Simulation summary

optB88-vdW//rev-vdW-DF2 run on surface reaction CH2CH(ads) + O(ads) → C2H2(ads) + OH(ads) on Rh(100) (remark: the same calculation in rev-vdW-DF2 missed its lab check; a lower path, on which other bonds change too, may exist) finished: activation barrier from the separately adsorbed reactants = 1.20 eV